Calculations on In substituting for Sn in Pb8Sn2S5Se5 in P-1 (1 in 4) with GAM (remark: doubtful: it includes the strain energy of another functional's geometry) yield a substitution energy of 0.47 eV.
With r²SCAN+rVV10, we obtain for a neutral Sn interstitial in SnZnO2 in P-1 (32-atom cell, from the pure elements) a formation enthalpy of 1.90 eV.
Calculations on the (11-20) face of hexagonal SrAuAs (strontium gold arsenide) in #187 (6.7 Å film) with WC yield a work function Φ of 3.55 eV.
With PBEsol, we obtain for trigonal Pt2Ni3Sn4 intermetallic in #156 an atomic volume of 17.2 Å³ per atom.
Calculations on aluminum replacing tin (Al_Sn) in L12 Ni3Sn in #221 (1 in 8) with r2SCAN yield a mean density of states in a window of roughly ±0.4 eV centred on E_F of 0.835 states/eV per atom.
With HSE06, we obtain for the (11-20) face of hexagonal ZrNiCuAl intermetallic in #187 (6.2 Å film) (remark: doubtful: it includes the strain energy of another functional's geometry) a surface energy γ of 2.01 J/m^2.
With r2SCAN, we obtain for the neutral titanium vacancy (V_Ti) in cubic ZrTi3N (zirconium titanium nitride) in #221 (40-atom cell) an avg. 1NN radial relaxation around the defect (+ outward, − inward) of 0.022 Å and a largest atomic shift in the host crystal of 0.119 Å.
Calculations on tetragonal Nb6Zn2Mg3In intermetallic in #107 with PET-OMat-S (machine-learned potential) yield an atomic volume of 18.2 Å³ per atom.